[DFT (LDA)] TaSF₂ (space group P4/mmm), +2% biaxial strain parallel to (001), zero out-of-plane strain: calculated energy band gap = 0.00 eV